Simulation summary

Sc₃CrO₆ (No. 148)
functional: HSEsol
highest phonon at Γ with LO-TO splitting: 764 cm⁻¹

cubic double perovskite barium magnesium tungstate
functional: B3LYP
highest phonon at Γ with LO-TO splitting: 803 cm⁻¹